Calculated properties

Within SevenNet-l3i5 (machine-learned potential), TaV2C2 (Cmc21, orthorhombic) is found to have a lowest optical phonon at the zone centre (negative if imaginary) of 87.25 cm⁻¹.

TaCr2Co5 (Cmmm) was studied in SevenNet-0 (machine-learned potential), where its lowest optical phonon at the zone centre (negative if imaginary) equals 78.49 cm⁻¹.

Within SevenNet-0 (machine-learned potential), CsCN5O2 (Cc, monoclinic) is found to have a lowest optical phonon at the zone centre (negative if imaginary) of 35.88 cm⁻¹.

Within DFT (PBEsol), Hf2TiSiO8 (Cmm2) (-3% biaxial strain in the (001) plane) is found to have a lowest optical phonon at the zone centre (negative if imaginary) of -94.26 cm⁻¹, a mean electronic relative permittivity of 5.278 and a long-wavelength refractive index (mean over directions) of 2.297.

A 2D form of SnMgSSe (in-plane εxx = εyy = +1.5%) was studied in DFT (PBEsol), where its lowest optical phonon at the zone centre (negative if imaginary) equals 31.14 cm⁻¹.

WRu6Si5 (Cmmm, orthorhombic) was studied in DFT (PBEsol), where its lowest optical phonon at the zone centre (negative if imaginary) equals 82.44 cm⁻¹.

Within PET-OMat-S+D3(BJ) (machine-learned potential), HSbTe2 (C2/m, monoclinic) is found to have a lowest optical phonon at the zone centre (negative if imaginary) of 35.66 cm⁻¹.

InGa2Al3N6 (P3m1) (-2.25% biaxial strain in the (0001) plane) was studied in DFT (PBEsol), where its lowest optical phonon at the zone centre (negative if imaginary) equals 68.20 cm⁻¹.